[r2SCAN] triclinic ZnCo3Fe8O16 (space group P1): theoretical density = 5.37 g cm⁻³, energy above the lowest-energy combination of other phases = -3 meV atom⁻¹, cohesion energy = 5.10 eV/atom
[r2SCAN] Mo2RuP (space group C2/m): theoretical density = 9.58 g cm⁻³, energy above the lowest-energy combination of other phases = 86 meV atom⁻¹, cohesion energy = 5.57 eV/atom, electronic density of states at the Fermi level N(E_F) = 0.70 per eV per atom
[r2SCAN+rVV10] Th6Mn23-type Hf6Co23: theoretical density = 10.96 g cm⁻³, energy above the lowest-energy combination of other phases = -26 meV atom⁻¹, cohesion energy = 5.56 eV/atom, electronic density of states at the Fermi level N(E_F) = 0.70 per eV per atom
[PBEsol] CaAlTaO5 (space group C2/c): theoretical density = 5.43 g cm⁻³
[r2SCAN] monoclinic Lu2UO6 (space group P2/c): theoretical density = 10.46 g cm⁻³, energy above the lowest-energy combination of other phases = 8 meV atom⁻¹, cohesion energy = 7.15 eV/atom
[r2SCAN] orthorhombic rhodium diselenide (RhSe2) (space group Pnma): theoretical density = 7.34 g cm⁻³, energy above the lowest-energy combination of other phases = -34 meV atom⁻¹, cohesion energy = 4.02 eV/atom, electronic density of states at the Fermi level N(E_F) = 0.16 per eV per atom; vs experimental value: RhSe2 (pyrite, Pa-3): density = 8.012 g/cm³ (powder, X-ray density)
[r2SCAN+U] orthorhombic AgFe(SeO3)2 (space group Pna2_1): theoretical density = 4.91 g cm⁻³, energy above the lowest-energy combination of other phases = -21 meV atom⁻¹
[HSE06] monoclinic Er2OS2 (space group P2_1/c): theoretical density = 7.40 g cm⁻³, energy above the lowest-energy combination of other phases = 19 meV atom⁻¹
[r2SCAN] NaZn4As3 (space group R-3m): theoretical density = 5.23 g cm⁻³, energy above the lowest-energy combination of other phases = -16 meV atom⁻¹, cohesion energy = 2.30 eV/atom
[r2SCAN] rhombohedral ordered Cd0.8Zn0.2Te (space group R3m): theoretical density = 5.66 g cm⁻³, energy above the lowest-energy combination of other phases = 14 meV atom⁻¹, cohesion energy = 2.26 eV/atom
[r2SCAN+rVV10] trigonal ZnCoB4C16N16 (space group P-3m1): theoretical density = 1.73 g cm⁻³, energy above the lowest-energy combination of other phases = 559 meV atom⁻¹, cohesion energy = 5.87 eV/atom
[r2SCAN+D4] TaSe3 (space group P21/m): theoretical density = 7.85 g cm⁻³, energy above the lowest-energy combination of other phases = -43 meV atom⁻¹, electronic density of states at the Fermi level N(E_F) = 0.15 per eV per atom
[r2SCAN+rVV10] CaY2Te4 (space group P2/m): theoretical density = 5.06 g cm⁻³, energy above the lowest-energy combination of other phases = 13 meV atom⁻¹, cohesion energy = 4.73 eV/atom
[r2SCAN+rVV10] orthorhombic Ta2Pd3S8 (space group Pbam): theoretical density = 6.01 g cm⁻³, energy above the lowest-energy combination of other phases = -4 meV atom⁻¹, cohesion energy = 5.03 eV/atom
[r2SCAN] Be36Si(CN2)35N2 (space group I-42m): theoretical density = 2.15 g cm⁻³, energy above the lowest-energy combination of other phases = 95 meV atom⁻¹, cohesion energy = 5.74 eV/atom
[r2SCAN] cubic ScTl3 (space group Pm-3m): theoretical density = 10.97 g cm⁻³, energy above the lowest-energy combination of other phases = 57 meV atom⁻¹, cohesion energy = 2.68 eV/atom, electronic density of states at the Fermi level N(E_F) = 0.53 per eV per atom